Computed values

Q: What does RPBE//rev-vdW-DF2 give for the Si-terminated C49-TiSi$_2$(021) slab (cell edges a < c < b) with adsorbed SiCl$_2$ (remark: the same calculation in rev-vdW-DF2 missed its lab check)?
A: The adsorption energy E$_{ads}$ (negative = bound) is -1.49 eV and the ΔE$_f$ (vs. HCl(g), SiH$_4$(g), H$_2$(g)) is -1.57 eV.

Task: estimate the r2SCAN+rVV10 result for the reaction Si-O + H2O → Si-OH + H-O of one molecule with one Si-O bond in low-k organosilicate glass (SiCOH) with a 2:3 CH3:Si ratio (Si$_{27}$C$_{18}$O$_{45}$H$_{54}$ supercell) (on average for 3 bonds taken as representative) (remark: this method missed its lab check on reaction energies; the glass is a bond-switching model).
Answer: reaction energy relative to the gas-phase molecule and the pristine glass (negative = exothermic) 0.01 eV

Task: estimate the HISS result for a Si–Sn defect pair (Si$_{i}$–Sn$_{Si}$) in diamond cubic silicon (overall spin moment 0 μB when the defect charge is +2, 1 μB when it is +1) (remark: one charge is never the lowest (negative U); such values missed their lab check).
Answer: vertical emission energy for radiative electron capture at charge state +2 0.33 eV, vertical photoionization energy for electron emission from charge state +1 0.88 eV, vertical luminescence energy for valence-band hole capture, initial defect charge +1 0.54 eV and vertical photoionization energy for hole emission from charge state +2 1.09 eV

Q: What does HSE06 on r2SCAN geometries give for an O atom (bonded to 2 In and 1 Ga; 2.86 Å from the defect) at an O vacancy holding one H (charge +1; as H on metal; the missing O was bonded to 3 In and 1 Zn; nearest metals Zn at 2.0 Å, In at 2.2 Å, In at 2.5 Å, In at 2.5 Å and In at 3.6 Å) in non-crystalline In–Ga–Zn oxide with [In]:[Ga]:[Zn] = 3:1:2 (remark: such values missed their lab check; a learned potential made the glass)?
A: The ¹⁷O quadrupole coupling C_Q (eQV_zz/h) is 5.71 MHz.

Q: What does ωB97M-V/C-PCM//B3LYP-D4 give for aqueous Si–Cl bond breaking by H2O with HF as promoter in Si(SiH$_3$)$_3$–Cl (cluster model for Si following halogen-based etching) (3 added explicit waters, c(etchant) = 1 mol/L, along the associative path) (remark: this method missed its lab check)?
A: The G$_{rel}$ of the reactant complex (RC) at 25 °C, with the infinitely separated reactants set to zero is 34.3 kJ mol⁻¹, the G(adduct intermediate) − G(separated reactants) at 25 °C is 30.7 kJ mol⁻¹, the G(TS2) − G(separated reactants) for Si–Cl bond breaking with H transfer at 25 °C is 40.0 kJ mol⁻¹ and the Gibbs energy ΔG of the post-reactive complex relative to the reactants at infinite separation (25 °C) is 32.9 kJ mol⁻¹.

Q: What does DFT-HSE06 give for Ga substituting for Al in sapphire (alumina) (charge +1, spin 1/2, about C1 symmetry, nucleus: Ga with 5 O at 1.83 to 2.04 Å, part of the defect, 2.4 Å from the atom with the most spin)?
A: The ⁶⁹Ga quadrupolar coupling constant C$_Q$ is 24.0 MHz, the asymmetry parameter η is 0.17, the ∫(ρ↑ − ρ↓) dV over the atom's Voronoi cell is 0.000 electrons, the l = 0 projected spin population in the atom's PAW sphere is -0.003 electrons, the local p-channel spin population (PAW-sphere projection) is -0.004 electrons and the integrated d spin density inside the atomic PAW sphere is 0.006 electrons.

Task: estimate the optB88-vdW//rev-vdW-DF2 result for SiHF$_3$ adsorbate on NiSi$_2$(111), Si-terminated (remark: the same calculation in rev-vdW-DF2 missed its lab check).
Answer: adsorption energy E$_{ads}$ (negative = bound) -0.27 eV and ΔE$_f$ (vs. HF(g), SiH$_4$(g), H$_2$(g)) -4.33 eV

Task: estimate the rev-vdW-DF2 result for N_Mo in Mo(100) (site depth 1.4 Å) (N shifts off the site during geometry optimization) (remark: this method missed its lab check on pure metals; metastable, as a structure with a displaced host atom lies lower).
Answer: substitutional impurity formation energy (μ_N set by gaseous NH$_3$ minus 3/2 H$_2$, μ_Mo by bulk solid Mo) 0.37 eV and solute segregation energy (zero at the corresponding site 4.6 Å deep, negative where this site is more stable) -1.87 eV

Q: What does DFT-r2SCAN give for a free-standing 0.22 nm thick (110) film of W (Im-3m) (1 atomic layer) (remark: not checked against measurements)?
A: The formation energy per atom relative to the parent bulk crystal at 0 K is 3.575 eV per atom and the surface excess energy based on nominal area at 0 K is 4.02 J/m².

Q: What does DFT-r2SCAN give for an O atom (bonded to 3 In and 1 Zn; 2.79 Å from the defect) at interstitial H (charge -1; as a hydroxyl; nearest metals Ga at 2.5 Å, In at 2.6 Å, In at 2.8 Å, In at 2.8 Å and In at 3.1 Å) in a-InGaZnO$_4$ at a low density of 5.24 g/cm³ (remark: not checked against measurements; a learned potential made the glass; metals trap two of the electrons, and in HSE06 such forms are almost never as stable as charge +1; without the cell's charged background, about 0.2 eV higher per unit of positive charge; with the core hole its sign may differ)?
A: The O 1s XPS binding energy shift (initial-state approximation) referenced to the mean of all O sites in the defect-free film is -0.03 eV and the O 1s binding energy shift in the initial-state approximation, relative to the same atom without the defect is -0.17 eV.

Task: estimate the r2SCAN + a Boltzmann size-effect model result for LiC6 (P6/mmm) ((11-20) top surface, current in that plane and perpendicular to [0001], single crystal with fully diffuse surfaces) (remark: not checked against measurements; its bulk resistivity comes from a calculation that missed its lab check).
Answer: resistivity at 295 K for a film thickness of 5 nm 8.17 μΩ·cm, resistivity at 295 K for a film thickness of 10 nm 5.87 μΩ·cm and resistivity at 295 K for a film thickness of 20 nm 4.39 μΩ·cm

Q: What does DFT-HSE06 give for P substituting for N in orthorhombic tantalum(V) nitride (8f Wyckoff site, 4 Ta neighbours, mean distance 2.12 Å) (remark: a further charge may be stable)?
A: The most positive stable charge is 6 e and the lowest stable defect charge state is 0.00 e.

Task: estimate the DFT-r2SCAN result for 3C-SiC (F-43m) with N on 0.926% of the Si sites (4.5×10²⁰ cm⁻³) (periodic array of neutral dopants, at the undoped r2SCAN lattice, site symmetry 3m, no spin-orbit coupling) (remark: not checked against measurements).
Answer: CBM weight on N 1.1 % and CBM exchange splitting ΔE$_{ex}$ (minority − majority) -0.023 eV

Task: estimate the ωB97M-V/SMD//B3LYP-D4 with no outer waters result for the aqueous conversion of [Sc(C5H7O2)(H2O)5]²⁺ (capped trigonal prismatic, singlet, ligand bound by 2 carbonyl O) to [Sc(C5H7O2)(H2O)4]²⁺ (octahedral, singlet, ligand bound by 2 carbonyl O) (balanced by liquid water; ligand, in any protonation state: acetylacetonate) (remark: not checked against measurements).
Answer: standard Gibbs free energy change at 25 °C -2.7 kJ mol⁻¹

Task: estimate the transition-state theory on rev-vdW-DF2//r2SCAN+rVV10 result for the reaction Ru(EtCp)2 → C14H17Ru* + H* (by C-H scission; Ru(EtCp)2 = bis(ethylcyclopentadienyl)ruthenium) at a full inhibitor layer of methanesulfonic acid (bound by MeSO3H → CH3SO3* + ½ H2; 5.7 per nm²) on pristine Ru(0001) (lateral cell area 1.57 nm², under 10 Pa of gas) (remark: not checked against measurements; an inhibitor lifts off the surface, over an unknown barrier; includes a rearrangement of the surface; the inhibitors move aside, over an unknown barrier; with estimated vibrations).
Answer: Arrhenius activation energy for reaction from the adsorbed state (250 °C) 1.66 eV, log10 of the rate constant from the adsorbed state in s⁻¹ at 250 °C -3.2, log10(k_−1/s⁻¹) for the reverse step at 250 °C 7.5 and log10 of the reactive uptake coefficient at 250 °C -15.9

Task: estimate the DFT-PBEsol result for La,Ce-codoped polar orthorhombic (Pca2_1) Hf$_{0.5}$Zr$_{0.5}$O$_2$ with La on 6.25% and Ce on 3.12% of the cation sites and compensating vacancies on 1.56% of the O sites (zero external stress, one Zr$_{15}$Hf$_{14}$La$_2$CeO$_{63}$ SQS supercell, one domain, index 1 for the long axis and 3 for the polar axis, pointing along P relative to fluorite) (remark: not checked against measurements).
Answer: elastic modulus C11 337 GPa, elastic modulus C22 354 GPa, elastic modulus C33 359 GPa, elastic modulus C23 126 GPa, elastic modulus C13 116 GPa and elastic modulus C12 136 GPa